## dangling orbital on arsenic coordinated by two Ga and one Al in the vicinity of the interface that Al2O3 forms with the As-terminated (001) surface of GaAs, 1.0 Å into the GaAs from interface 2, the lower As-terminated (001) face of GaAs against Al2O3, total charge 0, reaction: As-H → bare As + H on a nearby anion
DFT-r2SCAN results
remark: one path at one site in one model; only H's modes are counted; not checked against measurements
ZPE correction to the forward barrier (H): -0.058 eV
ΔZPE of the forward barrier for D: -0.041 eV
ZPVE correction to the reverse reaction barrier with H: -0.162 eV
zero-point contribution to the barrier of the back reaction with deuterium: -0.115 eV
reaction ZPE change, products minus reactants, with ¹H: 0.105 eV
ΔZPE of reaction for D: 0.074 eV

## vacant O site near the junction of HfSiO4 with the (001) surface of Si, 0.9 Å into the amorphous HfSiO4 from interface 1, the upper (001) face of Si against HfSiO4, total charge +1, reaction: among the atoms of Si-H-Si, a step that breaks Si-H and forms Si-Si, O-Hf and O-H
DFT-r2SCAN results
remark: one path at one site in one model; a more direct path may be much lower; only H's modes are counted; not checked against measurements
ZPE correction to the forward barrier (H): -0.060 eV
ΔZPE of the forward barrier for D: -0.042 eV
ZPVE correction to the reverse reaction barrier with H: -0.149 eV
zero-point contribution to the barrier of the back reaction with deuterium: -0.105 eV
reaction ZPE change, products minus reactants, with ¹H: 0.089 eV
ΔZPE of reaction for D: 0.063 eV

## V_O defect in the interface region of a-Hf0.5Zr0.5O2 on a-SiO2, 1.2 Å into the amorphous Hf0.5Zr0.5O2 from interface 1, total charge 0, reaction: the O vacancy + H2 → 2 H on its cations
DFT-r2SCAN results
remark: one path at one site in one model; the H2 is bound to the site; the start differs between HSE06 and r2SCAN; only H's modes are counted; not checked against measurements
ZPE correction to the forward barrier (H): -0.045 eV
ΔZPE of the forward barrier for D: -0.032 eV
ZPVE correction to the reverse reaction barrier with H: -0.069 eV
zero-point contribution to the barrier of the back reaction with deuterium: -0.049 eV
reaction ZPE change, products minus reactants, with ¹H: 0.024 eV
ΔZPE of reaction for D: 0.017 eV

## N DB with two Si back bonds near the Si3N4/GaN interfaces on the polar faces, 3.3 Å into the amorphous Si3N4 from interface 1, the Ga face, (0001), of GaN against Si3N4, total charge 0, reaction: N• + H2 → N-H + H
DFT-r2SCAN results
remark: one path at one site in one model; only H's modes are counted; not checked against measurements
ZPE correction to the forward barrier (H): -0.112 eV
ΔZPE of the forward barrier for D: -0.079 eV
ZPVE correction to the reverse reaction barrier with H: -0.087 eV
zero-point contribution to the barrier of the back reaction with deuterium: -0.061 eV
reaction ZPE change, products minus reactants, with ¹H: -0.026 eV
ΔZPE of reaction for D: -0.018 eV

## SiO2 on Si(001) (model 3), Si dangling bond (backed by three Si, a centre of the Pb family) near the interface, 0.9 Å into the Si from interface 1, total charge 0, reaction: Si-H + H2O → Si-OH + H2
DFT-r2SCAN results
remark: one path at one site in one model; the reactants have a lower arrangement; only H's modes are counted; not checked against measurements
ZPE correction to the forward barrier (H): -0.160 eV
ΔZPE of the forward barrier for D: -0.113 eV
ZPVE correction to the reverse reaction barrier with H: -0.022 eV
zero-point contribution to the barrier of the back reaction with deuterium: -0.016 eV
reaction ZPE change, products minus reactants, with ¹H: -0.138 eV
ΔZPE of reaction for D: -0.097 eV